Calculated properties

IrBr2F2 (space group Cmmm)
functional: r2SCAN+rVV10
states at Fermi level with spin-orbit coupling: 0.32 per eV per atom

Cr2AgAu9 (space group P4/mmm)
functional: r2SCAN + spin-orbit coupling
magnetic anisotropy constant: 0.22 MJ/m³
magnetic anisotropy energy: 0.14 meV per magnetic atom

LiNd2Si2 (space group P4/mbm)
functional: r2SCAN
field gradient Vzz (Li): 0.09 ×10²¹ V/m²
field gradient's asymmetry (Li): 0.00
quadrupole coupling size (Li): 0.091 MHz
highest NQR line (Li): 0.046 MHz
field gradient Vzz (Si): 1.90 ×10²¹ V/m²
field gradient's asymmetry (Si): 0.78

Sc5Mg2Pd2Au (space group P4/mbm)
functional: r2SCAN
field gradient Vzz (Au): 13.0 ×10²¹ V/m²
field gradient's asymmetry (Au): 0.00
quadrupole coupling size (Au): 172 MHz
highest NQR line (Au): 86.1 MHz